| Crystal | Space group | System | Method | Remark | ¹⁴N Fermi contact hyperfine constant [MHz] | Dipolar hyperfine coupling T of ¹⁴N (A∥ = A_iso + 2T) [MHz] | ¹⁴N NQCC [MHz] | Spin density integrated over the atom's Voronoi cell [electrons] |
|---|---|---|---|---|---|---|---|---|
| wurtzite aluminum nitride | P63mc | Zr–vacancy complex (Zr_Al–V_Al), charge +1, spin 3/2, about Cs symmetry, nucleus: N with 3 Al at 1.89 to 1.94 Å and 1 Zr at 2.93 Å, 3.55 Å from the atom with the most spin | DD-PBE0 on HSE06 geometries | the ground state is unsure | 9.38 | 12.2 | 5.19 | 0.811 |